Simulation summary

P at the Σ11 (113)[1-10] STGB in bcc Mo, one solute atom per 0.99 nm² by RPBE (remark: the same calculation in r2SCAN missed its lab check) -> minimum segregation energy over all sites, relative to a substitutional site in bulk Mo (negative if bound) -2.02 eV